DFT results

r²SCAN predicts that a single interstitial Mo atom in a-Al2O3 (charge +2, Fermi level at mid-gap, mean over cells' lowest sites) (remark: not checked against measurements; a learned potential made the glass; the glass settled further in some cells) has a solution energy (against bulk Mo) of 2.73 eV and a solution energy (against a free Mo atom) of -2.89 eV.

r2SCAN + T-matrix and Boltzmann transport gives bismuth incorporated on the aluminum sublattice in α-Al2O3 in R-3c, #167 (neutral, averaged over directions) (remark: this method missed its lab check; may not be converged in the phonon mesh) a lattice thermal conductivity at 300 K (1e17 defects/cm³) of 39.5 W/(m K), a lattice thermal conductivity at 300 K (1e18 defects/cm³) of 39.0 W/(m K), a lattice thermal conductivity at 300 K (1e19 defects/cm³) of 35.9 W/(m K), a lattice thermal conductivity at 300 K (1e20 defects/cm³) of 24.4 W/(m K) and a lattice thermal conductivity at 300 K (1e21 defects/cm³) of 9.15 W/(m K).

RPBE-D3//r2SCAN+rVV10 gives atomic N adsorbed on fluorinated monoclinic HfO2(001), with 7.6 bridging F per nm² (coverage 0.95 per nm²) (remark: not checked against measurements; one of several forms of this termination; the surface is metastable, as it has a lower form; a bond of the surface opens) an adsorption energy (negative if bound) of -1.69 eV and an adsorption energy (against half a free N2 molecule) of 3.37 eV.

LAK on r2SCAN geometries predicts that a Ga atom (bonded to 5 O at 1.85 to 2.03 Å) in amorphous In-Ga oxide (In:Ga = 3:1) (defect-free, quenched sample 4) (remark: such values missed their lab check; a learned potential made the glass; the sign means little, as η is near 1) has a quadrupole coupling C_Q of ⁷¹Ga of -6.1 MHz.

HSE06//r2SCAN+rVV10 predicts that the reaction F(g) → F(surface) on initially bare Si0.5Ge0.5(100), with buckled dimers (p(2×2)), after adsorbing 13.1 F per nm² (1.23 nm² cell) (remark: r2SCAN+rVV10 missed its lab check on metals; a rebuilt layer, which a real surface needn't reach; one random arrangement of the alloy) has a mean reaction energy (from zero up to this coverage) of -5.04 eV.

transition-state theory on ωB97M(2)//PBE0-D3(BJ) predicts that the gas-phase reaction La(NMe2)3 + NH3 → La(NH2)(NMe2)2 + HNMe2 (remark: not checked against measurements; the saddle lies below the separated products; the reactants first form a complex; the barrier from the reactants' complex may be much higher) has a log10 of the rate per molecule in s⁻¹ under 100 Pa of the co-reactant (200 °C) of 6.3, a log10 of the rate per molecule in s⁻¹ under 100 Pa of the co-reactant (300 °C) of 5.7 and a log10 of the rate per molecule in s⁻¹ under 100 Pa of the co-reactant (400 °C) of 5.3.

rev-vdW-DF2 predicts that the band of the twist of BH2 bonded to Ge and Si (mixed with the Ge-B stretch of BH2 bonded to Ge and Si; the lower in wavenumber of 2 such; one mode per cell) at the reacting site after the step BH3(g) + H* → BH2* + H2(g) (at a surface Ge atom next to Si) on H-terminated Si(001)-(2×1) (2.4 nm² cell) (remark: the product may have lower forms) has a harmonic wavenumber of 568 cm-1.

a collision-limit estimate on ωB97M-V//PBE0-D3(BJ) with Lindemann falloff predicts that the gas-phase reaction Ir(acac)3 → Ir(acac)2 + acac (acac: acetylacetonate) (remark: not checked against measurements) has a log10 of an upper bound on the rate constant in s⁻¹ (300 °C, in 100 Pa of N2) of -6.2.

PBEsol + Landauer transport predicts that C at the Σ11 (113)[1-10] symmetric tilt grain boundary in fcc Ir (interstitial, 1.17 solute atoms per nm²) (remark: the same calculation in r2SCAN missed its lab check on pure metals' clean boundaries; may not be converged) has a specific resistance added to the clean boundary's of 0.021 fΩ m², a specific resistance of 0.303 fΩ m², a mean electron reflection probability of 38.3 % and a Landauer conductance per area of 1.266 ×10¹⁵ S/m².

HSE06 + Boltzmann transport with a constant relaxation time gives Y2BiO2 in I4/mmm (r2SCAN structure) (remark: the same calculation in r2SCAN missed its lab check on Hall coefficients for a constant mean free path; may not be converged; so anisotropic that a polycrystal's value can lie far from the mean; numerically unsure, as it hardly conducts in one direction) an ordinary weak-field Hall coefficient at 295 K (negative if electron-like) (field along a) of -1.45 ×10⁻¹⁰ m³/C, an ordinary weak-field Hall coefficient at 295 K (negative if electron-like) (field along c) of 0.527 ×10⁻¹⁰ m³/C and an ordinary weak-field Hall coefficient at 295 K (negative if electron-like) (averaged over directions) of -0.792 ×10⁻¹⁰ m³/C.

r2SCAN + Landauer transport predicts that F interstitial at the asymmetric Σ75 (3 -4 0)/(2 -11 10) grain boundary in bcc Mo (52.2°) (site ranked 1 of 129 from the most stable by a learned potential, 0.67 solute atoms per nm²) (remark: this method missed its lab check on pure metals' clean boundaries) has a specific resistance added to the clean boundary's of 0.020 fΩ m², a specific resistance of 0.965 fΩ m², a mean electron reflection probability (incident from the (3 -4 0) grain) of 53.5 %, a mean electron reflection probability (incident from the (2 -11 10) grain) of 52.8 % and a Landauer conductance per area of 0.5513 ×10¹⁵ S/m².

scalar-relativistic Hartree-Fock predicts that an isolated pair of neutral Y and Pt atoms (lowest electronic state found, relative to the separate atoms) (remark: not checked against measurements; lacks spin-orbit coupling, which matters here) has an interaction energy (1.1 Å apart) of 149.0 eV, an interaction energy (1.2 Å apart) of 92.79 eV, an interaction energy (1.3 Å apart) of 57.80 eV, an interaction energy (1.4 Å apart) of 35.61 eV, an interaction energy (1.5 Å apart) of 21.55 eV and an interaction energy (1.6 Å apart) of 12.66 eV.

ωB97M-V//ωB97X-D3(BJ) gives the gas-phase dissociation HfCl3(acac) → HfCl2(acac) + Cl (acac: acetylacetonato) (remark: not checked against measurements) a bond dissociation energy at 0 K of 4.41 eV.

scalar-relativistic r2SCAN gives an isolated system of one neutral gallium atom and one neutral hafnium atom (lowest electronic state found) a highest occupied orbital energy (1.4 Å apart) of -4.31 eV, a highest occupied orbital energy (1.5 Å apart) of -4.35 eV, a highest occupied orbital energy (1.6 Å apart) of -4.40 eV, a highest occupied orbital energy (1.8 Å apart) of -4.27 eV, a highest occupied orbital energy (2 Å apart) of -4.45 eV and a highest occupied orbital energy (2.2 Å apart) of -4.13 eV.

CCSD(T)//ωB97X-D3(BJ) gives the gas-phase dissociative ionization e⁻ + SiCl2(OMe2) → SiCl(OMe2) + Cl⁺ + 2 e⁻ (remark: not checked against measurements) a thermochemical threshold energy at 0 K of 17.31 eV.

LAK with a full core hole on r2SCAN geometries gives an O atom (of a hydroxyl; neighbours Zn at 1.94 Å (which has 4 O), In at 2.09 Å (5 O); H at 0.972 Å; 0.97 Å from the defect) at interstitial H (charge +1; as a hydroxyl; nearest metals In at 2.6 Å, Ga at 2.7 Å, Zn at 2.7 Å, Zn at 2.8 Å and Ga at 3.0 Å) in InGaZnO4 with an amorphous structure (remark: such values missed their lab check; a learned potential made the glass) a shift of the onset of the O K-edge absorption (relative to the same atom without the defect) of 1.56 eV and a shift of the centroid of the O K-edge absorption (relative to the same atom without the defect) of 0.83 eV.